Calculated properties

formula  space group  case  functional  remark  result
GaN (gallium nitride)  -  interstitial Fe (Fe_i), defects with charge +3 and 5 unpaired electrons, no phonon scattering by free carriers, mean over crystal directions  r²SCAN + T-matrix and Boltzmann transport  this method missed its lab check on dopants that give free carriers; the defect's scattering is probably a little low; leaves out scattering by the defect's spin or reorientation  defect density required to reduce the lattice thermal conductivity by 10% at 300 K 3.6e+18 cm^-3; defect density required to reduce the lattice thermal conductivity by 50% at 300 K 5.6e+19 cm^-3
a-Al2O3-coated a-InGaZn4O7  -  O vacancy with added H (charge +3; 3.7 Å into the amorphous Al2O3 from the interface; nearest its centre are H at 0.0 Å, O at 1.0 Å and O at 1.7 Å) in a stack  PBEsol on HSE06 geometries  atoms' shifts narrowly missed their lab check; one small model of the interface; includes a wider rearrangement of the stack; atoms move off their sites; the passivant doesn't stay bonded at the defect; a lower structure may be missing  initial-state defect-induced O 1s BE shift (mean of 2 atoms, 3.3 Å from the defect's centre, 2nd highest of 3 sorts there) 0.79 eV; initial-state contribution to the defect-induced O 1s binding-energy shift ΔE_B of an individual atom 3.3 Å from the defect center (algebraically largest of 3 distinct shifts at that distance) 0.95 eV; O 1s ΔBE due to the defect (initial state, single atom, r = 3.6 Å from the defect centre) 0.54 eV
N_O substitutional defect near the SiO2/GaN interface, polar-face model  -  2.0 Å into the amorphous SiO2 from interface 2, the N face, (000-1), of GaN against SiO2, at a site bonded to 1 Ga + 1 Si, Fermi level at the VBM of GaN, against N2 molecules and O2 molecules  r²SCAN  one site in one model; not checked against measurements  formation energy for a defect charge of +2 4.07 eV; formation energy for a defect charge of +1 4.23 eV; formation energy for a defect charge of 0 4.96 eV; formation energy for a defect charge of -1 6.47 eV
a single Ti adatom at a close-packed step of Ag(100)  -  -  transition-state theory on r²SCAN+rVV10  this method missed its lab check on barriers; the adatom is metastable, as it's lower once it enters or rearranges the surface  hop-over (roll-over) step-descent rate per path at 25 °C 0.016 s⁻¹; hop-over (roll-over) step-descent rate per path at 100 °C 13 s⁻¹; hop-over (roll-over) step-descent rate per path at 250 °C 28000 s⁻¹; hop-over (roll-over) step-descent rate per path at 400 °C 2e+06 s⁻¹
T-phase (P42/nmc) Hf0.5Zr0.5O2 (101) film with 5 layers of metal ions and vacuum on both sides  -  indices based on a 3.6 × 3.6 × 5.2 Å unit cell, layered Hf/Zr ordering, 5 adsorbed H2O per face, 45 Å² surface cell  r²SCAN on r²SCAN+rVV10 geometries  the same calculation in r2SCAN+rVV10 missed its lab check; it may have no barrier to the lower form; only metastable  γ_surf (mean of both faces, relative to the crystal and free H2O at 0 K) -0.6 J/m2
dimerized Ge(100) (2×1) with a single Cl chemisorbed on every dimer atom  -  one impact of a neutral 25 eV Ar atom, normal incidence, aimed 0.1 Å from the highest Ge atom, on a line passing 0.70 Å from an Cl 2.0 Å above the top and 0.10 Å from an Ge at the top, slab at 0 K  r²SCAN  not checked against measurements; not converged with the k-mesh; one trajectory, not a mean  residual energy change ΔE (relaxed slab and departed species at rest minus unperturbed slab and free projectile) 6.12 eV
amorphous oxide with a metal composition of In:Ga:Zn = 2:1:3  -  O atom (bonded to 1 Ga and 2 Zn; to 1 Ga and 3 Zn without the defect; 2.23 Å from the defect) at an O vacancy (charge +2; the missing O was bonded to 2 Ga and 2 Zn; nearest metals Ga at 1.9 Å, Zn at 2.4 Å, Ga at 2.4 Å, Zn at 2.5 Å and Zn at 3.6 Å)  LAK on r²SCAN geometries  such values missed their lab check; a learned potential made the glass; includes a lasting rearrangement of the glass  nuclear quadrupole coupling constant C_Q of ¹⁷O 4.85 MHz
amorphous indium gallium oxide with an atomic In:Ga ratio of 1:2  -  O atom (bonded to 1 In and 2 Ga; 3.38 Å from the defect) at an O vacancy (charge +2; the missing O was bonded to 1 In and 2 Ga; nearest metals Ga at 1.8 Å, In at 2.1 Å, Ga at 2.6 Å, Ga at 3.2 Å and In at 3.3 Å)  HSE06 on r²SCAN geometries  such values missed their lab check; a learned potential made the glass; includes a lasting rearrangement of the glass  nuclear quadrupole coupling constant C_Q of ¹⁷O 5.57 MHz
amorphous oxide with a metal composition of In:Ga:Zn = 2:1:1  -  In atom (with a share of the trapped electrons; neighbours O at 2.13, 2.15 and 2.16 Å; nearest metal Ga at 2.64 Å; 1.73 Å from the defect) at an O vacancy with one H 2.3 Å away (charge -1; as H on metal; the missing O was bonded to 1 In and 2 Ga; the metals nearest to the vacant site are Ga at 1.7 Å, In at 1.7 Å, Ga at 2.2 Å, Zn at 3.2 Å and In at 3.2 Å)  r²SCAN  not checked against measurements; a learned potential made the glass; it may ionize in a larger cell; metals trap two of the electrons, and in HSE06 such forms are almost never as stable as charge +1; without the cell's charged background, about 0.2 eV higher per unit of positive charge; with the core hole its sign may differ  initial-state contribution to the In 1s binding energy shift from the average over In atoms in the defect-free film 0.17 eV; initial-state indium 1s core-electron binding energy minus that of the same atom without the defect 0.12 eV
the reaction SiH2I2* → SiH2I* + I* on Si-terminated IrSi(011) (axes b < a < c) precovered with 5.1 F per nm²  -  1.57 nm² cell  rev-vdW-DF2  this method missed its lab check on clean surfaces' barriers; a bond is so stretched that an adsorbate may be little more than its pieces; an adsorbed state may be short-lived  reverse activation energy relative to the separately adsorbed products 2.50 eV
(110) face of silicon with F at a coverage of 4.8 nm⁻² substituting for H in an original termination of one H per outermost atom  -  recoil ejection of SiF from the surface, SiF group with 3 Si–Si bonds to the solid and its Si at 1.29 Å below the outermost atom, launched as a whole along the outward normal, 1.25 nm² surface cell, T = 0 K  r²SCAN  this method missed its lab check on differences between elements' cohesive energies  unrelaxed removal energy of neutral SiF (all atoms fixed) 6.57 eV
amorphous oxide with a metal composition of In:Ga:Zn = 5:1:6  -  O atom (bonded to 1 Ga and 2 Zn; 3.08 Å from the defect) at interstitial H (charge +1; as a hydroxyl; nearest metals Zn at 2.4 Å, Ga at 2.5 Å, In at 2.7 Å, In at 2.7 Å and In at 3.0 Å)  HSE06 on r²SCAN geometries  such values missed their lab check; a learned potential made the glass; includes a lasting rearrangement of the glass  nuclear quadrupole coupling constant C_Q of ¹⁷O 4.79 MHz
4H polytype of SiC (P6₃mc) in which sulfur occupies 1.56% of the silicon sites (7.6×10²⁰ dopants per cm³)  -  periodic array of neutral dopants, site beside 4 C (hexagonal), at the undoped r2SCAN lattice, second-lowest competing form, site symmetry 3m  r²SCAN  not checked against measurements  energy relative to the preferred form with site symmetry m 0.04 eV; avg. NN bond length at the S atom 2.008 Å; shortest nearest-neighbour bond length at the sulfur atom 1.809 Å; longest bond length around S 2.605 Å; off-site displacement of the sulfur atom 0.61 Å
amorphous oxide with a metal composition of In:Ga:Zn = 1:4:1  -  O atom (bonded to 1 In and 2 Ga; 3.55 Å from the defect) at interstitial H (charge +1; as a hydroxyl; nearest metals Ga at 2.4 Å, Ga at 2.4 Å, Ga at 2.8 Å, Zn at 2.9 Å and Ga at 3.0 Å)  LAK on r²SCAN geometries  such values missed their lab check; a learned potential made the glass  nuclear quadrupole coupling constant C_Q of ¹⁷O 5.85 MHz
Ti-doped t-Hf0.5Zr0.5O2 (P42/nmc, 12.5% Ti on cation sites)  -  coherent with the (111) plane of the polar phase at -2% biaxial strain, in its own most stable orientation, one SQS supercell (Hf14Zr14Ti4O64)  r²SCAN  not checked against measurements; the tetragonal cell is distorted, and is tetragonal only on average  shortest cell edge in the pseudocubic setting 5.042 Å; intermediate edge length of the pseudocubic cell 5.044 Å; longest pseudocubic axis 5.264 Å
Mo3Si  Pm-3n  free-standing 1.41 nm thick (100) film, 11 atomic layers, both faces Mo/Si-terminated  r²SCAN  -  Fermi-level DOS per atom 0.653 states/(eV atom)